First-principles data

- KN3 (space group R-3m), (11-20) surface, 4.1 Å film: HSE06 theoretical band gap 5.0 eV
- V-Mo compound V4Mo, thin film exposing the (0001) face, around 9 Å thick, {111} surface in the parent cubic setting: LDA theoretical band gap 0.0 eV